Computed values

Task: estimate the PBE result for ordered Ba0.25Sr0.25Ca0.5NbO3 in I4mm (remark: doubtful: the cell and its end members may not have kept one structure).
Answer: mixing enthalpy with respect to P4mm BaCaNb2O6 and P4mm SrCaNb2O6 0.315 meV per atom